- Ca2Ge3O8 (C2/m), face: (1 0 0): PBEsol A({100})/A_total from the Wulff construction 7 %